Simulation summary

Task: estimate the LDA result for BaPbGe₂ in C2/m (remark: doubtful: it includes the strain energy of another functional's geometry).
Answer: energy of mixing from BaPb3 and BaGe3 in the R-3m structure 56.71 meV/atom